compound & symmetry & theory & volume [Å³/atom] \\
\hline
Mo$_2$SiSe$_2$S$_4$ & C2/m & optB86b-vdW & 19 \\
Sc$_3$C$_4$ & I4/m & r²SCAN & 12 \\
PtTe$_5$ & P2$_1$/m & r²SCAN & 33 \\
GaP$_3$N$_6$ & P-1 & r²SCAN & 11 \\
CsPbSb & P3m1 & r²SCAN & 43 \\
CdNiPd2O6 & Cmmm & r2SCAN+U & 11 \\
MgSc$_3$N$_4$ & Pm-3m & GGA-PBEsol & 11 \\
Ge$_3$Te$_2$Cl$_6$ & P-1 & r2SCAN+rVV10 & 32 \\